| Formula | Space group | Theory | Cell volume per atom [A^3/atom] |
|---|---|---|---|
| Sr2MgRh4Ga3 | P-4m2, #115 | r2SCAN meta-GGA | 19.3 |
| Li2Mn2CrO6 | P21, #4 | r²SCAN+U | 9.9 |
| Ti2Rh5ZnB2 | P4/mbm | r2SCAN meta-GGA | 12.5 |
| Pd2IrTe6 | P-31m | r²SCAN+rVV10 | 24.4 |